Within DFT-HSE06, the Fr2MoOCl5 (100) surface [I4mm, No. 107] (3.6 Å thick film) is found to have a net spin moment of 0.11 μ_B/atom. Cs2CdNiF6 [Fm-3m, No. 225] was studied in AM05 (remark: not the ground state), where its net spin moment equals 0.20 μ_B/atom. Within DFT-r2SCAN, Mo3WReS9Te [Cm] is found to have a net spin moment of 0.04 μ_B/atom. Within DFT-PBEsol, the Ir2Ni3 (10-11) surface [R-3m, No. 166] (6.8 Å thick film) is found to have a net spin moment of 0.29 μ_B/atom.